Within r2SCAN+rVV10, the reaction Si-O + HF → Si-F + H-O of one molecule with one Si-O bond in organosilicate glass (SiCOH) with CH3/Si = 2/3 (Si27C18O45H54 model) (at one 1.64 Å bond picked for a low product, with the attacked Si bonded to 3 O and 1 C, and the leaving O to 2 Si at an angle of 134° to the bond, with the molecule beside it, before it reacts) (remark: the glass is a bond-switching model) is found to have a Bader atomic charge Q of the attacked silicon centre of 3.15 e, a net atomic charge of the leaving O from Bader analysis of -1.63 e, a net atomic charge of the molecule's F from Bader analysis of -0.79 e and a net atomic charge of the transferred H from Bader analysis of 0.74 e.
The reaction Si-Si + HCl → Si-Cl + H-Si of one molecule with one Si-Si bond in amorphous SiC:H with a hydrogen content of 42 at.% (simulation cell Si40C44H60) (at one 2.4 Å bond picked as typical, with the attacked Si bonded to 1 H, 1 C and 2 Si, and the leaving Si to 3 C and 1 Si at angles of 89°, 111° and 119° to the bond, in the product) was studied in r2SCAN+rVV10 (remark: the glass is a bond-switching model), where its Bader atomic charge Q of the attacked silicon centre equals 1.63 e, its net atomic charge of the leaving Si from Bader analysis equals 2.74 e, its net atomic charge of the molecule's Cl from Bader analysis equals -0.77 e and its net atomic charge of the transferred H from Bader analysis equals -0.68 e.
The reaction Si-H + H2S → Si-SH + H2 of one molecule with one Si-H bond in amorphous SiCN:H with a hydrogen content of 39 at.% (simulation cell Si36N22C28H54) (at one 1.5 Å bond picked for a low transition state, with the attacked Si bonded to 2 H, 1 N and 1 C, and the leaving H to 1 Si, in the product) was studied in r2SCAN+rVV10 (remark: the glass is a bond-switching model), where its Bader atomic charge Q of the attacked silicon centre equals 2.78 e and its net atomic charge of the molecule's S from Bader analysis equals -0.71 e.
The reaction Si-H + NH3 → Si-NH2 + H2 of one molecule with one Si-H bond in hydrogenated amorphous silicon nitride (a-SiN:H, 20 at.% H, Si44N62H26 supercell) (at one 1.48 Å bond picked for a low transition state, with the attacked Si bonded to H at 1.48, N at 1.78, N at 1.81 and N at 1.82 Å, and the leaving H to 1 Si, with the molecule beside it, before it reacts) was studied in r2SCAN+rVV10 (remark: the glass is a bond-switching model), where its Bader atomic charge Q of the attacked silicon centre equals 2.96 e, its net atomic charge of the leaving H from Bader analysis equals -0.67 e, its net atomic charge of the molecule's N from Bader analysis equals -1.22 e and its net atomic charge of the transferred H from Bader analysis equals 0.40 e.